Formula & Symmetry & Case & measured & Method & Remark & E$_{surf}$ [J/m^2] \\
\hline
iron & Fm$\bar{3}$m & (110)-oriented surface, 3.6 Å thick & Fe (phase not stated): mean surface energy 2.1 J/m² (generally measured just below melting point) & DFT-PBEsol & doubtful & 3.58 \\
hexagonal MnCoGe & - & (11$\bar{2}$0)-oriented surface, 6.1 Å thick & - & DFT-PBE & - & 1.62 \\
ZrTiO4 & C2/m & (110) surface, 11.0 Å film & - & PET-OMAD-S (machine-learned potential) & - & 0.77 \\
marcasite-type ruthenium ditelluride & - & (010)-oriented surface, 9.6 Å thick & - & PET-OMat-S (machine-learned potential) & - & 0.84 \\
wurtzite zinc selenide & P6$_{3}$mc & (10$\bar{1}$0)-oriented surface, 10.5 Å thick & ZnSe (F-43m): surface energy 0.6 J/m² ((110) face, fracture energy, fracture experiments) & CHGNet 0.3.0 (machine-learned potential) & - & 0.27 \\
TaSiC$_{2}$ & R3m & (11$\bar{2}$0)-oriented surface, 9.6 Å thick & - & rev-vdW-DF2 & doubtful: it includes the strain energy of another functional's geometry & 2.11 \\
PtNi$_{2}$CuAl$_{6}$ & P3m1 & (11$\bar{2}$0)-oriented surface, 6.1 Å thick & - & PET-OMat-S (machine-learned potential) & - & 1.40 \\
cesium triiodide & Pnma & (001)-oriented surface, 10.5 Å thick & - & PET-OMAD-S+D3(BJ) (machine-learned potential) & - & 0.25 \\
wurtzite aluminum arsenide & P6$_{3}$mc & (10$\bar{1}$0)-oriented surface, 10.4 Å thick & - & revPBE & doubtful: it includes the strain energy of another functional's geometry & 0.58 \\
InBAs$_{2}$ & R3m & (11$\bar{2}$0)-oriented surface, 7.6 Å thick & - & PET-MAD-S 1.6 (machine-learned potential) & - & 0.26 \\
In$_{3}$Al$_{2}$P$_{5}$ & R3m & (11$\bar{2}$0)-oriented surface, 4.0 Å thick & - & DFT-PBE & doubtful: it includes the strain energy of another functional's geometry & 0.55 \\
C40 niobium disilicide & P6$_{2}$22 & (0001)-oriented surface, 10.9 Å thick & - & PET-MAD-S 1.6 (machine-learned potential) & - & 2.25 \\
calcium magnesium silicide & P$\bar{6}$m2 & (11$\bar{2}$0)-oriented surface, 6.9 Å thick & - & DFT-PBEsol & - & 1.00 \\
CsMn2P2 & I4/mmm & (101) surface, 3.6 Å film & - & DFT-PBEsol & - & 1.01 \\
MoRu & Pm$\bar{3}$m & (110)-oriented surface, 6.6 Å thick & - & DFT-PBEsol & doubtful: it includes the strain energy of another functional's geometry & 2.37 \\
CsNa$_{3}$O$_{2}$ & C2/m & (100)-oriented surface, 20.1 Å thick & - & DFT (LDA) & doubtful: it includes the strain energy of another functional's geometry & 0.35 \\
CuAl$_{3}$ & C2/m & (010)-oriented surface, 9.8 Å thick & - & DFT (LDA) & doubtful: it includes the strain energy of another functional's geometry & 1.13 \\
WNi & P4/mmm & (110)-oriented surface, 7.5 Å thick & - & DFT-PBEsol & - & 3.02 \\
Ti$_{4}$Al$_{2}$CN & P$\bar{3}$m1 & (11$\bar{2}$0)-oriented surface, 7.6 Å thick & - & DFT-PBE & - & 2.33 \\
PtPdZrHfSi2 & Pmc21, No. 26 & (010) surface plane, d_slab = 22.6 Å & - & MACE-MPA-0 (machine-learned potential) & - & 1.96 \\
MgZnSe$_{2}$ & P6$_{3}$mc & (10$\bar{1}$0)-oriented surface, 10.8 Å thick & - & DFT-PBE & - & 0.41 \\
CdZn$_{2}$S$_{3}$ & I$\bar{4}$m2 & (100)-oriented surface, 5.9 Å thick & - & PBE+rVV10L & doubtful: it includes the strain energy of another functional's geometry & 0.55 \\
SnSi$_{2}$CGe$_{2}$ & Imm2 & (100)-oriented surface, 7.7 Å thick & - & rev-vdW-DF2 & doubtful: it includes the strain energy of another functional's geometry & 1.24 \\
iron palladium & R$\bar{3}$m & (10$\bar{1}$0)-oriented surface, 3.9 Å thick & - & DFT-PBE & - & 1.61 \\
alpha-titanium & - & (11$\bar{2}$0)-oriented surface, 10.3 Å thick & Ti (P63/mmc): mean surface energy 1.7 J/m² & DFT-PBEsol & doubtful: it includes the strain energy of another functional's geometry & 2.10 \\
α-germanium telluride & - & (11$\bar{2}$0)-oriented surface, 8.4 Å thick & - & RPBE & doubtful: it includes the strain energy of another functional's geometry & 0.07 \\
titanium monosilicide & Cmmm & (100)-oriented surface, 9.0 Å thick & - & DFT (LDA) & - & 1.88 \\
Na2ZnSnO4 & C2/m & (010) surface, 4.7 Å film & - & SevenNet-0 (machine-learned potential) & - & 1.17 \\
Ta$_{2}$VC$_{3}$ & C2/c & (010)-oriented surface, 13.9 Å thick & - & DFT-PBE & doubtful: it includes the strain energy of another functional's geometry & 3.15 \\
rutile VO2 & P42/mnm & (100) surface, 4.5 Å film & - & DFT (LDA) & - & 1.16 \\
α-HGaO$_{2}$ & Pnma & (010)-oriented surface, 7.4 Å thick & - & DFT-PBEsol & - & 1.37 \\
Ba$_{2}$Bi$_{3}$ & Immm & (010)-oriented surface, 11.7 Å thick & - & revPBE+D3(BJ) & doubtful: it includes the strain energy of another functional's geometry & 0.71 \\